Computed values

Ti3Ru2CoAl3 in P-62m | MACE-MPA-0 (machine-learned potential) | lowest optical-branch frequency at the BZ center (negative for an imaginary mode) 93.45 cm-1
ZnCd3Zr4Bi4 in I4mm | PET-OMat-S (machine-learned potential) | lowest optical-branch frequency at the BZ center (negative for an imaginary mode) 41.04 cm-1
hexagonal ReAlB4 in P6/mmm | HSE06 | lowest optical-branch frequency at the BZ center (negative for an imaginary mode) -56.78 cm-1
WNb3C3 in R3m | PBEsol | lowest optical-branch frequency at the BZ center (negative for an imaginary mode) 78.28 cm-1 | phonon resistivity ρph perpendicular to c at T = 300 K 31.20 uOhm cm | phonon-limited resistivity along the c axis at 300 K 49.20 uOhm cm | electron-phonon coupling strength λ 0.434 | 300 K electron mean free path 4.762 nm
TeSe2 in C2, -3% uniaxial strain along [010], other dimensions held | HSE06+D3 | lowest optical-branch frequency at the BZ center (negative for an imaginary mode) 101.3 cm-1
monoclinic Na2HgTe2 in P2_1/m, cell parameters taken from In2HgTe2 | r²SCAN | lowest optical-branch frequency at the BZ center (negative for an imaginary mode) -118.1 cm-1
monoclinic Sr3Ca3Pt3Ag2Au in C2, (100)-plane biaxial strain: +2.4% | r²SCAN | lowest optical-branch frequency at the BZ center (negative for an imaginary mode) 48.09 cm-1
tetragonal V2In in I4/mmm, (001) in-plane biaxial strain of -3%, no out-of-plane cell relaxation | PET-MAD-S 1.6 (machine-learned potential) | lowest optical-branch frequency at the BZ center (negative for an imaginary mode) 188.0 cm-1
AgAlGeS4 in I-4 | LDA | lowest optical-branch frequency at the BZ center (negative for an imaginary mode) 66.24 cm-1
B11 TiAg, [100]–[001] shear strain: +3.6% | PBEsol | lowest optical-branch frequency at the BZ center (negative for an imaginary mode) 93.36 cm-1
solid hydrogen peroxide (HO) in P41212 | HSE06+D3 | lowest optical-branch frequency at the BZ center (negative for an imaginary mode) 91.86 cm-1
Zr3CN2 in P-62m | PET-OMAD-S (machine-learned potential) | lowest optical-branch frequency at the BZ center (negative for an imaginary mode) 69.35 cm-1
YZrNb2Ge2 in P4mm | PET-MAD-S 1.6 (machine-learned potential) | lowest optical-branch frequency at the BZ center (negative for an imaginary mode) 114.9 cm-1
IrCu2Al in F-43m | PBEsol | lowest optical-branch frequency at the BZ center (negative for an imaginary mode) 145.0 cm-1
TlCdInCl6 in P312, on the lattice of TlHgInCl6 | PET-MAD-S 1.6 (machine-learned potential) | lowest optical-branch frequency at the BZ center (negative for an imaginary mode) 32.12 cm-1
orthorhombic RuCu3Al2 in Cmmm, cell parameters taken from NiCu3Al2 | r²SCAN | lowest optical-branch frequency at the BZ center (negative for an imaginary mode) 154.6 cm-1
trigonal HfPbS3Te in P3m1, cell parameters taken from HfSnS3Te | r2SCAN+rVV10 | lowest optical-branch frequency at the BZ center (negative for an imaginary mode) 18.72 cm-1
Au2CdSiTe4 in I-42m | vdW-DF-C09 | lowest optical-branch frequency at the BZ center (negative for an imaginary mode) -30.27 cm-1
tetragonal Rb2AlH5 in P4/mmm | PET-OMAD-S (machine-learned potential) | lowest optical-branch frequency at the BZ center (negative for an imaginary mode) 72.27 cm-1
monoclinic HfMnAu4 in C2/m | PET-OMat-S (machine-learned potential) | lowest optical-branch frequency at the BZ center (negative for an imaginary mode) 63.92 cm-1
YInGaAlAs4 in Pm | PET-OMAD-S (machine-learned potential) | lowest optical-branch frequency at the BZ center (negative for an imaginary mode) 17.60 cm-1
CuZr2 in C2/m, at 5 GPa | r²SCAN | lowest optical-branch frequency at the BZ center (negative for an imaginary mode) 99.47 cm-1
trigonal V3S5Se in P3m1, cell parameters taken from Mo3S5Se | r2SCAN+D3(BJ) | lowest optical-branch frequency at the BZ center (negative for an imaginary mode) 23.08 cm-1
Ba2PtAu in Amm2 | HSE06 | lowest optical-branch frequency at the BZ center (negative for an imaginary mode) 48.92 cm-1